Relaxed structures from a DFT study of these cases:
- HfCl4 adsorbed on a full inhibitor layer of butanoic acid (bound by nPrCOOH + OH* → C4H7O2* + H2O; 5.0 per nm²) on amorphous HfO2 with 6.7 OH per nm²
- the reaction [C4H7O2]* + HfCl4 → Cl* + [C4H7O2]HfCl3* at a full inhibitor layer of butanoic acid (bound by nPrCOOH + OH* → C4H7O2* + H2O; 5.0 per nm²) on amorphous HfO2 with 6.7 OH per nm²
- the reaction HfCl4 → HfCl3* + Cl* at a full inhibitor layer of butanoic acid (bound by nPrCOOH + OH* → C4H7O2* + H2O; 5.0 per nm²) on amorphous HfO2 with 6.7 OH per nm²
- the reaction O-H* + HfCl4 → O-HfCl3* + HCl at a full inhibitor layer of butanoic acid (bound by nPrCOOH + OH* → C4H7O2* + H2O; 5.0 per nm²) on amorphous HfO2 with 6.7 OH per nm²
- HfCl4 adsorbed on a full inhibitor layer of butanoic acid (bound by nPrCOOH + OH* → C4H7O2* + H2O; 5.0 per nm²), less one molecule per cell, on amorphous HfO2 with 6.7 OH per nm²
- the reaction HfCl4 → HfCl3* + Cl* at a full inhibitor layer of butanoic acid (bound by nPrCOOH + OH* → C4H7O2* + H2O; 5.0 per nm²), less one molecule per cell, on amorphous HfO2 with 6.7 OH per nm²
- the reaction O-H* + HfCl4 → O-HfCl3* + HCl at a full inhibitor layer of butanoic acid (bound by nPrCOOH + OH* → C4H7O2* + H2O; 5.0 per nm²), less one molecule per cell, on amorphous HfO2 with 6.7 OH per nm²
- the reaction [C4H7O2]* + HfCl4 → Cl* + [C4H7O2]HfCl3* at a full inhibitor layer of butanoic acid (bound by nPrCOOH + OH* → C4H7O2* + H2O; 5.0 per nm²), less one molecule per cell, on amorphous HfO2 with 6.7 OH per nm²

They can include metastable forms and reference structures, such as a clean host or a free molecule. Learned potentials proposed many of the starting structures, and made any amorphous part.

A slab (C24Cl4H50Hf29O69), relaxed in r2SCAN+rVV10 with the first 49 atoms held:
176
Lattice="11.0452 0 0 -0.3012 10.8186 0 0 0 32.5" pbc="T T F"
H 3.936 6.808 6
O 4.147 7.473 6.655
H 0.503 1.544 7.021
H 2.618 3.776 7.005
O 1.034 0.885 7.479
O 1.971 3.436 7.627
H 6.892 8.544 7.691
O 1.544 9.102 7.869
O 9.528 8.735 8.066
Hf 3.057 7.979 8.209
H 4.377 10.627 8.22
O 2.018 6.307 8.3
O 4.565 9.685 8.312
O 6.901 8.257 8.61
Hf -0.088 9.996 8.559
O 10.165 4.413 8.75
Hf 2.333 1.742 8.914
O 4.261 1.958 8.916
Hf 1.026 4.792 8.981
H 6.879 6.044 8.958
O 9.872 0.572 9.287
O 6.962 5.309 9.578
O 7.571 2.533 9.751
Hf 8.725 8.243 9.782
O 1.72 0.124 9.932
Hf 5.617 9.168 10.042
O 1.548 3.061 10.13
Hf 8.717 4.309 10.109
O 3.958 7.954 10.117
Hf 5.618 2.347 10.356
O 9.403 6.454 10.389
O 10.53 9.066 10.431
O 5.564 0.263 10.567
Hf 8.797 1.012 10.78
O 7.66 9.826 10.836
O 0.983 5.385 10.872
O 5.046 4.194 10.951
O 6.887 7.56 10.973
O 9.74 2.813 11.216
Hf 6.206 5.764 11.69
O 1.466 8.172 11.661
Hf 0.733 10.249 11.7
Hf -0.152 6.857 11.828
Hf 0.517 3.438 11.92
O 7.726 4.499 11.956
O 4.279 2.079 12.061
O 6.846 1.814 12.203
Hf 3.387 7.977 12.179
O 5.192 9.052 12.168
O 9.987 0.191 12.225
O 1.027 1.504 12.368
O 4.171 6.123 12.374
O 10.273 5.028 12.563
O 2.805 10.17 12.564
Hf 5.208 0.317 12.689
O 9.368 8.116 12.74
Hf 4.041 3.95 12.789
Hf 7.343 8.694 12.79
O 2.08 4.066 13.229
O 6.764 6.848 13.477
Hf 7.492 3.153 13.567
O 5.787 4.303 13.614
O 6.654 10.437 13.63
O 0.407 9.921 13.682
O 0.387 6.865 13.87
Hf 10.736 1.05 13.966
O 8.831 1.721 14.247
O -0.077 3.125 14.171
O 2.922 8.134 14.269
Hf 10.26 5.127 14.532
O 4.303 0.276 14.597
Hf 10.066 8.612 14.685
Hf 2.198 10.05 14.677
O 8.315 4.701 14.757
O 6.467 1.906 14.895
O 3.818 3.055 14.925
O 7.916 8.69 14.883
O 1.536 1.194 15.139
Hf 1.815 3.237 15.136
H 5.832 4.659 15.181
Hf 7.917 0.204 15.335
O 9.602 10.526 15.336
Hf 7.476 6.611 15.392
O 9.518 6.805 15.509
Hf 1.713 6.915 15.479
O 0.868 5.008 15.686
H 5.182 8.19 15.73
O 3.396 5.896 15.798
O 0.788 8.687 15.78
Hf 4.854 1.67 15.919
O 6.106 5.028 16.076
O 5.684 7.592 16.298
O 5.771 10.598 16.556
O 2.804 9.934 16.781
H 9.854 3.463 16.932
O 8.13 1.659 17.023
O 2.12 3.228 17.249
Hf 4.695 5.955 17.175
O 7.626 9.859 17.422
O 6.074 2.392 17.535
O 7.887 6.663 17.528
C 6.402 10.034 17.545
O 3.695 1.06 17.667
C 7.334 2.347 17.708
O 1.385 6.875 17.659
H 0.203 9.854 17.711
C 2.758 10.783 17.709
H 9.565 5.003 17.766
C 10.002 4.007 17.872
H 0.553 0.765 17.951
H 0.027 4.131 18.014
O 3.822 4.301 18.201
C 2.757 3.614 18.258
O 3.444 7.162 18.458
C 0.404 10.624 18.458
C 2.187 7.014 18.608
H 4.62 9.509 18.586
C 7.323 6.657 18.65
H 7.38 4.12 18.836
O 6.141 6.242 18.841
C 5.67 9.698 18.805
C 7.85 3.135 18.885
C 1.878 10.512 18.891
C 9.361 3.226 19.008
H 9.781 2.217 19.051
H 6.086 8.777 19.211
H 2.08 9.502 19.252
H 9.463 10.583 19.299
H 5.722 0.931 19.416
H 1.534 2.404 19.484
H 8.381 8.229 19.501
C 2.218 3.245 19.612
C 10.499 10.504 19.637
H 2.411 0.399 19.691
C 6.132 0.009 19.833
H 7.404 2.652 19.764
H 9.088 6.672 19.802
C 8.128 7.203 19.798
H 1.599 4.089 19.944
H 7.202 0.176 20.001
H 9.603 3.708 19.963
C 1.631 6.997 20.012
H 1 6.105 20.096
H 0.927 7.833 20.091
H 10.609 9.542 20.148
H 3.949 2.17 20.279
H 10.981 0.47 20.377
C 3.291 2.96 20.654
H 3.918 3.846 20.771
H 3.38 6.221 20.979
H 3.275 7.959 20.991
H 4.068 10.361 21.006
C 2.679 7.05 21.111
H 6.428 7.514 21.068
C 7.462 7.171 21.162
C 5.141 10.509 21.152
H 7.395 6.138 21.512
H 5.545 9.6 21.606
H 8.228 9.075 21.841
H 5.569 0.508 21.866
H 2.066 1.655 21.884
C 2.677 2.556 21.987
C 8.214 8.032 22.166
H 9.253 7.708 22.268
Cl 8.987 1.101 22.387
H 2.029 3.347 22.376
Cl 6.287 3.672 22.514
C 2.057 7.003 22.499
H 1.351 7.826 22.643
H 3.445 2.354 22.735
Cl 9.923 4.754 22.65
H 1.51 6.071 22.654
H 7.755 7.997 23.156
Hf 8.394 3.139 23.265
H 2.817 7.076 23.278
Cl 8.353 2.984 25.559

A slab (C24Cl4H50Hf29O69), relaxed in r2SCAN+rVV10 with the first 49 atoms held:
176
Lattice="11.0452 0 0 -0.3012 10.8186 0 0 0 32.5" pbc="T T F"
H 3.936 6.808 6
O 4.147 7.473 6.655
H 0.503 1.544 7.021
H 2.618 3.776 7.005
O 1.034 0.885 7.479
O 1.971 3.436 7.627
H 6.892 8.544 7.691
O 1.544 9.102 7.869
O 9.528 8.735 8.066
Hf 3.057 7.979 8.209
H 4.377 10.627 8.22
O 2.018 6.307 8.3
O 4.565 9.685 8.312
O 6.901 8.257 8.61
Hf -0.088 9.996 8.559
O 10.165 4.413 8.75
Hf 2.333 1.742 8.914
O 4.261 1.958 8.916
Hf 1.026 4.792 8.981
H 6.879 6.044 8.958
O 9.872 0.572 9.287
O 6.962 5.309 9.578
O 7.571 2.533 9.751
Hf 8.725 8.243 9.782
O 1.72 0.124 9.932
Hf 5.617 9.168 10.042
O 1.548 3.061 10.13
Hf 8.717 4.309 10.109
O 3.958 7.954 10.117
Hf 5.618 2.347 10.356
O 9.403 6.454 10.389
O 10.53 9.066 10.431
O 5.564 0.263 10.567
Hf 8.797 1.012 10.78
O 7.66 9.826 10.836
O 0.983 5.385 10.872
O 5.046 4.194 10.951
O 6.887 7.56 10.973
O 9.74 2.813 11.216
Hf 6.206 5.764 11.69
O 1.466 8.172 11.661
Hf 0.733 10.249 11.7
Hf -0.152 6.857 11.828
Hf 0.517 3.438 11.92
O 7.726 4.499 11.956
O 4.279 2.079 12.061
O 6.846 1.814 12.203
Hf 3.387 7.977 12.179
O 5.192 9.052 12.168
O 10.003 0.184 12.213
O 1.034 1.507 12.368
O 4.171 6.123 12.375
O 10.271 5.027 12.558
O 2.815 10.173 12.572
Hf 5.2 0.315 12.693
O 9.37 8.115 12.741
Hf 4.039 3.95 12.791
Hf 7.342 8.693 12.789
O 2.079 4.068 13.24
O 6.768 6.845 13.479
Hf 7.5 3.149 13.561
O 5.786 4.299 13.613
O 6.647 10.433 13.624
O 0.417 9.921 13.682
O 0.393 6.86 13.868
Hf 10.741 1.049 13.958
O 8.832 1.704 14.205
O -0.079 3.124 14.172
O 2.92 8.137 14.271
Hf 10.262 5.128 14.528
O 4.304 0.294 14.613
Hf 10.07 8.615 14.683
Hf 2.205 10.054 14.684
O 8.326 4.689 14.776
O 6.475 1.909 14.888
O 7.916 8.695 14.884
O 3.811 3.064 14.955
O 1.533 1.193 15.144
Hf 1.805 3.231 15.149
H 5.841 4.663 15.159
Hf 7.925 0.196 15.321
O 9.61 10.526 15.327
Hf 7.478 6.614 15.397
O 9.52 6.808 15.501
Hf 1.708 6.917 15.484
O 0.845 5.002 15.715
H 5.172 8.163 15.738
O 3.394 5.918 15.806
O 0.791 8.693 15.78
Hf 4.877 1.687 15.933
O 6.112 5.027 16.059
O 5.685 7.584 16.317
O 5.79 10.609 16.565
O 2.812 9.926 16.799
O 8.188 1.677 16.935
Hf 4.701 5.929 17.179
O 2.026 3.207 17.285
O 7.656 9.885 17.422
O 6.156 2.413 17.527
O 7.905 6.652 17.527
C 7.426 2.429 17.592
C 6.431 10.049 17.551
O 3.714 1.062 17.662
O 1.399 6.903 17.656
C 2.783 10.781 17.722
H 0.261 9.686 17.849
H 0.555 0.611 17.92
H 8.485 4.207 17.904
O 3.861 4.192 18.072
C 2.759 3.581 18.231
C 8.075 3.407 18.532
O 3.439 7.043 18.544
C 0.449 10.53 18.516
C 2.17 6.981 18.636
H 4.661 9.473 18.579
H 9.915 2.312 18.691
C 7.343 6.612 18.65
O 6.152 6.222 18.83
C 5.705 9.686 18.807
C 1.931 10.512 18.926
H 7.305 3.852 19.165
H 6.142 8.77 19.202
H 2.195 9.531 19.328
C 9.19 2.78 19.361
H 9.523 10.494 19.391
H 5.706 0.905 19.46
H 1.561 2.497 19.59
C 2.301 3.299 19.632
H 10.395 4.548 19.629
H 8.387 8.13 19.634
H 2.44 0.443 19.693
H 9.141 6.572 19.732
C 10.566 10.502 19.718
C 8.17 7.07 19.82
C 5.824 10.797 19.86
H 8.773 1.973 19.972
H 1.761 4.194 19.965
H 0.831 6.162 20.039
C 1.543 6.994 20.009
H 7.188 0.168 20.054
H 0.912 7.888 20.064
H 4 2.143 20.241
C 9.878 3.807 20.246
H 10.73 9.616 20.34
H 11.015 0.559 20.358
C 3.423 2.994 20.613
H 4.114 3.84 20.637
H 10.619 3.346 20.905
H 9.159 4.346 20.869
H 4.061 10.204 20.974
H 3.164 6.058 21.059
H 3.179 7.798 21.143
C 2.514 6.931 21.176
C 7.561 6.857 21.194
C 5.119 10.412 21.153
H 7.267 5.81 21.301
H 6.634 7.433 21.276
H 5.562 9.517 21.596
H 5.474 0.398 21.89
H 2.194 1.85 21.989
C 2.876 2.706 22.003
Cl 6.616 3.161 22.029
H 8.84 8.293 22.198
H 9.44 6.637 22.252
C 8.534 7.248 22.297
H 2.318 3.563 22.392
C 1.78 6.872 22.509
H 1.13 5.994 22.561
Cl 9.111 0.42 22.662
H 3.676 2.481 22.71
H 1.148 7.753 22.651
H 2.478 6.821 23.346
H 8.096 7.12 23.288
Hf 8.126 2.305 23.538
Cl 9.722 3.881 24.063
Cl 6.979 1.713 25.442

A slab (C24Cl4H50Hf29O69), relaxed in r2SCAN+rVV10 with the first 49 atoms held:
176
Lattice="11.0452 0 0 -0.3012 10.8186 0 0 0 32.5" pbc="T T F"
H 3.936 6.808 6
O 4.147 7.473 6.655
H 0.503 1.544 7.021
H 2.618 3.776 7.005
O 1.034 0.885 7.479
O 1.971 3.436 7.627
H 6.892 8.544 7.691
O 1.544 9.102 7.869
O 9.528 8.735 8.066
Hf 3.057 7.979 8.209
H 4.377 10.627 8.22
O 2.018 6.307 8.3
O 4.565 9.685 8.312
O 6.901 8.257 8.61
Hf -0.088 9.996 8.559
O 10.165 4.413 8.75
Hf 2.333 1.742 8.914
O 4.261 1.958 8.916
Hf 1.026 4.792 8.981
H 6.879 6.044 8.958
O 9.872 0.572 9.287
O 6.962 5.309 9.578
O 7.571 2.533 9.751
Hf 8.725 8.243 9.782
O 1.72 0.124 9.932
Hf 5.617 9.168 10.042
O 1.548 3.061 10.13
Hf 8.717 4.309 10.109
O 3.958 7.954 10.117
Hf 5.618 2.347 10.356
O 9.403 6.454 10.389
O 10.53 9.066 10.431
O 5.564 0.263 10.567
Hf 8.797 1.012 10.78
O 7.66 9.826 10.836
O 0.983 5.385 10.872
O 5.046 4.194 10.951
O 6.887 7.56 10.973
O 9.74 2.813 11.216
Hf 6.206 5.764 11.69
O 1.466 8.172 11.661
Hf 0.733 10.249 11.7
Hf -0.152 6.857 11.828
Hf 0.517 3.438 11.92
O 7.726 4.499 11.956
O 4.279 2.079 12.061
O 6.846 1.814 12.203
Hf 3.387 7.977 12.179
O 5.192 9.052 12.168
O 10.001 0.184 12.214
O 1.033 1.507 12.368
O 4.172 6.122 12.376
O 10.27 5.026 12.557
O 2.813 10.173 12.57
Hf 5.201 0.315 12.693
O 9.37 8.116 12.741
Hf 4.038 3.95 12.79
Hf 7.342 8.692 12.789
O 2.078 4.068 13.24
O 6.77 6.844 13.479
Hf 7.499 3.148 13.562
O 5.785 4.298 13.614
O 6.648 10.432 13.623
O 0.415 9.921 13.681
O 0.395 6.858 13.866
Hf 10.739 1.049 13.959
O 8.83 1.702 14.206
O -0.081 3.124 14.172
O 2.922 8.138 14.271
Hf 10.263 5.127 14.526
O 4.302 0.293 14.61
Hf 10.071 8.615 14.683
Hf 2.202 10.054 14.684
O 8.327 4.688 14.776
O 6.473 1.908 14.887
O 7.917 8.694 14.885
O 3.809 3.064 14.953
O 1.531 1.194 15.143
Hf 1.804 3.231 15.15
H 5.84 4.666 15.145
Hf 7.925 0.192 15.322
O 9.609 10.525 15.33
Hf 7.482 6.612 15.397
O 9.522 6.807 15.5
Hf 1.709 6.915 15.483
O 0.845 5.001 15.714
H 5.178 8.162 15.739
O 3.397 5.919 15.802
O 0.792 8.691 15.778
Hf 4.874 1.686 15.931
O 6.111 5.024 16.051
O 5.69 7.582 16.318
O 5.784 10.604 16.555
O 2.796 9.948 16.8
O 8.19 1.668 16.935
Hf 4.704 5.925 17.174
O 2.022 3.209 17.286
O 7.641 9.877 17.43
O 6.157 2.406 17.522
O 7.914 6.651 17.528
C 6.416 10.05 17.549
C 7.427 2.431 17.581
O 3.714 1.076 17.669
O 1.403 6.904 17.655
C 2.767 10.804 17.723
H 8.45 4.233 17.834
H 0.248 9.685 17.847
H 0.53 0.61 17.889
O 3.863 4.19 18.064
C 2.757 3.588 18.229
C 8.071 3.438 18.488
O 3.447 7.052 18.535
C 0.425 10.541 18.501
H 9.942 2.395 18.648
C 7.336 6.652 18.644
C 2.179 6.995 18.632
H 4.621 9.571 18.582
O 6.155 6.232 18.825
C 5.678 9.706 18.804
C 1.905 10.542 18.922
H 7.302 3.883 19.123
H 6.048 8.75 19.173
C 9.215 2.864 19.315
H 2.177 9.568 19.337
H 9.493 10.523 19.36
H 5.844 0.929 19.497
H 10.376 4.673 19.502
H 8.27 8.28 19.536
H 1.544 2.539 19.602
C 2.299 3.327 19.633
H 2.401 0.482 19.682
C 10.533 10.529 19.697
H 9.121 6.786 19.757
C 8.118 7.224 19.796
C 5.883 10.782 19.88
H 8.829 2.067 19.96
H 1.779 4.235 19.962
H 0.833 6.208 20.048
C 1.556 7.03 20.006
H 7.258 0.061 20.081
H 0.938 7.933 20.054
H 3.986 2.148 20.241
C 9.885 3.942 20.152
H 10.98 0.594 20.325
H 10.687 9.65 20.331
C 3.421 3.009 20.612
H 4.123 3.846 20.631
H 10.641 3.528 20.824
H 9.155 4.49 20.757
H 4.065 10.346 20.98
H 3.156 6.074 21.069
H 6.457 7.429 21.136
H 3.214 7.815 21.122
C 2.528 6.965 21.171
C 7.493 7.082 21.172
C 5.14 10.434 21.163
H 7.438 6.023 21.443
H 5.485 9.483 21.577
H 5.582 0.386 21.924
H 2.184 1.884 21.997
C 2.876 2.732 22.005
Cl 6.658 3.191 21.966
H 8.299 8.926 21.978
C 8.28 7.859 22.219
H 9.317 7.515 22.266
H 2.33 3.598 22.393
C 1.795 6.946 22.506
H 1.11 6.095 22.565
H 1.199 7.854 22.641
H 3.677 2.5 22.709
Cl 9.619 1.051 22.876
H 7.848 7.747 23.216
H 2.489 6.875 23.345
Hf 8.279 2.796 23.55
Cl 9.53 4.698 23.909
Cl 7.233 2.205 25.51

A slab (C24H50Hf28O69), relaxed in r2SCAN+rVV10 with the first 49 atoms held:
171
Lattice="11.0452 0 0 -0.3012 10.8186 0 0 0 30" pbc="T T F"
H 3.936 6.808 6
O 4.147 7.473 6.655
H 0.503 1.544 7.021
H 2.618 3.776 7.005
O 1.034 0.885 7.479
O 1.971 3.436 7.627
H 6.892 8.544 7.691
O 1.544 9.102 7.87
O 9.528 8.735 8.066
Hf 3.057 7.979 8.209
H 4.377 10.627 8.22
O 2.018 6.307 8.3
O 4.565 9.685 8.312
O 6.901 8.257 8.61
Hf -0.088 9.996 8.559
O 10.165 4.413 8.75
Hf 2.333 1.742 8.914
O 4.261 1.958 8.916
Hf 1.026 4.792 8.981
H 6.879 6.044 8.958
O 9.872 0.572 9.287
O 6.962 5.309 9.578
O 7.571 2.533 9.751
Hf 8.725 8.243 9.782
O 1.72 0.124 9.932
Hf 5.617 9.168 10.042
O 1.548 3.061 10.13
Hf 8.717 4.309 10.109
O 3.958 7.954 10.117
Hf 5.618 2.347 10.356
O 9.403 6.454 10.389
O 10.53 9.066 10.431
O 5.564 0.263 10.567
Hf 8.797 1.012 10.78
O 7.66 9.826 10.836
O 0.983 5.385 10.872
O 5.046 4.194 10.951
O 6.887 7.56 10.973
O 9.74 2.813 11.216
Hf 6.206 5.764 11.69
O 1.466 8.172 11.661
Hf 0.733 10.249 11.7
Hf -0.152 6.857 11.828
Hf 0.517 3.438 11.92
O 7.726 4.499 11.956
O 4.279 2.079 12.061
O 6.846 1.814 12.203
Hf 3.387 7.977 12.179
O 5.192 9.052 12.168
O 10.002 0.185 12.214
O 1.034 1.507 12.368
O 4.171 6.123 12.376
O 10.271 5.027 12.557
O 2.815 10.174 12.569
Hf 5.198 0.314 12.692
O 9.371 8.115 12.74
Hf 4.037 3.95 12.792
Hf 7.342 8.693 12.788
O 2.078 4.066 13.243
O 6.771 6.844 13.478
Hf 7.502 3.147 13.56
O 5.786 4.297 13.612
O 6.646 10.433 13.624
O 0.417 9.923 13.682
O 0.395 6.859 13.867
Hf 10.742 1.05 13.96
O 8.832 1.704 14.206
O -0.079 3.125 14.174
O 2.92 8.142 14.273
Hf 10.264 5.127 14.527
O 4.3 0.296 14.61
Hf 10.071 8.616 14.682
Hf 2.203 10.055 14.685
O 8.329 4.689 14.772
O 6.478 1.912 14.893
O 7.918 8.694 14.881
O 3.809 3.062 14.96
O 1.529 1.197 15.147
H 5.85 4.663 15.137
Hf 1.804 3.233 15.156
Hf 7.925 0.195 15.322
O 9.609 10.526 15.328
Hf 7.485 6.613 15.395
O 9.524 6.808 15.501
Hf 1.705 6.916 15.483
O 0.842 5.002 15.72
H 5.182 8.162 15.724
O 3.393 5.911 15.777
O 0.791 8.693 15.78
Hf 4.877 1.685 15.934
O 6.119 5.023 16.043
O 5.689 7.58 16.304
O 5.781 10.601 16.549
O 2.792 9.95 16.802
O 8.191 1.663 16.947
Hf 4.701 5.92 17.15
O 2.007 3.204 17.306
O 7.637 9.868 17.419
O 6.156 2.393 17.533
O 7.914 6.654 17.532
C 6.412 10.04 17.539
C 7.426 2.415 17.601
O 3.711 1.076 17.671
O 1.403 6.901 17.659
C 2.764 10.804 17.725
H 0.239 9.767 17.804
H 8.407 4.23 17.885
H 0.532 0.687 17.959
O 3.877 4.177 18.023
C 2.776 3.573 18.224
C 8.059 3.412 18.529
O 3.456 7.044 18.516
C 0.422 10.579 18.511
H 9.944 2.39 18.644
C 7.323 6.632 18.641
C 2.189 6.982 18.628
H 4.615 9.593 18.585
O 6.143 6.203 18.803
C 5.678 9.694 18.795
C 1.903 10.54 18.925
H 6.025 8.722 19.144
H 7.286 3.825 19.181
C 9.232 2.857 19.329
H 2.155 9.551 19.317
H 9.49 10.5 19.359
H 5.923 0.911 19.503
H 10.361 4.689 19.461
C 2.387 3.302 19.648
H 8.244 8.244 19.583
H 2.42 0.46 19.698
H 1.63 2.516 19.651
C 10.527 10.486 19.702
H 9.082 6.741 19.8
C 8.081 7.184 19.818
C 5.934 10.751 19.876
H 8.874 2.066 19.996
H 1.887 4.209 20.01
C 1.589 7 20.012
C 9.917 3.951 20.135
H 0.872 6.174 20.06
H 0.968 7.9 20.081
H 7.013 10.809 20.06
H 4.089 2.105 20.158
H 10.679 9.562 20.268
H 10.97 0.503 20.395
H 4.278 3.801 20.533
C 3.563 2.975 20.56
H 10.71 3.549 20.77
H 9.206 4.471 20.783
H 3.219 6.048 21.031
H 4.118 10.392 21.005
H 6.382 7.382 21.109
H 3.267 7.789 21.095
C 2.588 6.933 21.155
C 7.411 7.016 21.17
C 5.198 10.428 21.169
H 7.329 5.951 21.409
H 5.506 9.459 21.568
H 5.694 0.364 21.933
H 2.411 1.865 22.029
C 3.103 2.711 21.986
H 8.228 8.818 22.05
C 8.172 7.748 22.267
H 2.584 3.581 22.399
H 9.197 7.377 22.352
C 1.889 6.902 22.507
H 3.945 2.483 22.641
H 1.216 6.044 22.581
H 1.288 7.803 22.661
H 7.692 7.627 23.239
H 2.606 6.836 23.327

A slab (C24Cl4H50Hf29O69), relaxed in r2SCAN+rVV10 with the first 49 atoms held:
176
Lattice="11.0452 0 0 -0.3012 10.8186 0 0 0 32.5" pbc="T T F"
H 3.936 6.808 6
O 4.147 7.473 6.655
H 0.503 1.544 7.021
H 2.618 3.776 7.005
O 1.034 0.885 7.479
O 1.971 3.436 7.627
H 6.892 8.544 7.691
O 1.544 9.102 7.869
O 9.528 8.735 8.066
Hf 3.057 7.979 8.209
H 4.377 10.627 8.22
O 2.018 6.307 8.3
O 4.565 9.685 8.312
O 6.901 8.257 8.61
Hf -0.088 9.996 8.559
O 10.165 4.413 8.75
Hf 2.333 1.742 8.914
O 4.261 1.958 8.916
Hf 1.026 4.792 8.981
H 6.879 6.044 8.958
O 9.872 0.572 9.287
O 6.962 5.309 9.578
O 7.571 2.533 9.751
Hf 8.725 8.243 9.782
O 1.72 0.124 9.932
Hf 5.617 9.168 10.042
O 1.548 3.061 10.13
Hf 8.717 4.309 10.109
O 3.958 7.954 10.117
Hf 5.618 2.347 10.356
O 9.403 6.454 10.389
O 10.53 9.066 10.431
O 5.564 0.263 10.567
Hf 8.797 1.012 10.78
O 7.66 9.826 10.836
O 0.983 5.385 10.872
O 5.046 4.194 10.951
O 6.887 7.56 10.973
O 9.74 2.813 11.216
Hf 6.206 5.764 11.69
O 1.466 8.172 11.661
Hf 0.733 10.249 11.7
Hf -0.152 6.857 11.828
Hf 0.517 3.438 11.92
O 7.726 4.499 11.956
O 4.279 2.079 12.061
O 6.846 1.814 12.203
Hf 3.387 7.977 12.179
O 5.192 9.052 12.168
O 10.023 0.16 12.218
O 1.04 1.475 12.38
O 4.149 6.138 12.378
O 2.862 10.245 12.486
O 10.329 5.036 12.622
Hf 5.286 0.358 12.676
O 9.332 8.088 12.73
Hf 4.049 3.936 12.777
Hf 7.331 8.696 12.795
O 2.095 4.008 13.142
O 6.694 6.86 13.482
Hf 7.512 3.188 13.575
O 5.803 4.341 13.57
O 6.69 10.456 13.637
O 0.462 9.852 13.769
O 0.288 6.966 13.942
Hf 10.743 1.032 13.968
O 8.851 1.726 14.185
O -0.053 3.13 14.189
O 2.82 8.254 14.209
Hf 2.379 10.316 14.48
O 4.401 0.508 14.571
O 8.32 4.79 14.622
Hf 10.32 5.134 14.621
Hf 10.013 8.578 14.703
O 3.836 3.114 14.871
O 7.907 8.622 14.863
O 6.532 2.019 14.974
O 1.568 1.176 15.085
Hf 1.85 3.221 15.087
H 5.717 4.664 15.193
Hf 7.926 0.266 15.345
Hf 7.361 6.536 15.348
O 9.594 10.507 15.308
O 1.193 5.126 15.432
Hf 1.859 7.026 15.52
O 9.387 6.783 15.731
O 3.583 6.22 16.016
Hf 4.96 1.893 16.084
O 6.08 4.949 16.076
O 0.276 8.129 16.295
H 5.407 8.168 16.327
O 2.736 9.664 16.472
O 5.753 10.721 16.528
O 5.927 7.413 16.623
O 8.314 1.66 16.981
Cl 10.074 4.37 17.117
O 1.956 3.065 17.226
O 7.588 9.914 17.35
O 3.605 0.786 17.391
C 2.711 10.49 17.45
Hf 4.753 5.772 17.459
O 4.061 3.637 17.566
C 6.422 10.267 17.569
O 6.309 2.324 17.704
Hf 10.236 6.949 17.737
C 7.576 2.207 17.839
C 2.905 3.254 18.019
O 8.141 6.665 17.95
Cl 1.603 6.496 18.076
H 1.547 9.111 18.504
H 0.971 10.756 18.503
C 1.875 10.138 18.625
O 6.471 5.484 18.714
H 5.312 0.176 18.937
H 10.293 2.423 18.894
C 7.382 6.317 18.923
O 4.367 7.478 18.878
Cl 9.95 8.993 18.916
H 5.244 9.262 18.944
C 5.776 10.221 18.904
H 8.337 3.779 19.007
C 8.178 2.703 19.122
H 9.444 0.961 19.337
C 9.492 2.037 19.527
H 1.992 2.165 19.543
C 2.704 2.992 19.474
O 3.884 5.476 19.533
C 3.866 6.709 19.771
H 4.519 1.896 19.871
H 7.409 2.607 19.896
H 2.165 3.868 19.859
Cl 10.371 5.843 19.992
H 7.541 9.621 19.978
C 2.477 10.364 20.002
H 3.21 0.537 20.058
H 7.51 0.504 20.059
H 3.303 9.668 20.136
C 6.733 10.344 20.082
H 4.637 3.596 20.192
C 3.97 2.744 20.289
C 7.467 6.916 20.287
H 6.619 7.614 20.319
H 8.379 7.492 20.407
H 2.296 7.758 20.546
H 0.977 0.144 21.045
C 9.802 2.309 20.992
C 3.172 7.262 20.974
H 0.916 9.231 21.019
C 1.441 10.184 21.103
H 9.838 3.383 21.188
H 10.768 1.891 21.282
H 8.066 5.117 21.29
H 6.331 5.385 21.279
C 7.296 5.883 21.4
H 3.782 8.059 21.409
C 6.016 10.178 21.414
H 5.518 0.096 21.532
H 2.255 5.41 21.536
H 5.563 9.187 21.502
H 9.042 1.869 21.646
C 3.643 2.506 21.757
H 3.032 1.613 21.902
C 2.717 6.267 22.031
H 1.903 10.235 22.091
H 3.084 3.349 22.166
H 6.709 10.297 22.249
H 4.552 2.392 22.35
H 4.617 5.296 22.428
H 1.92 6.743 22.609
C 7.41 6.534 22.769
H 8.404 6.967 22.905
H 6.678 7.337 22.891
C 3.832 5.827 22.967
H 4.288 6.689 23.459
H 7.245 5.809 23.568
H 3.458 5.161 23.746
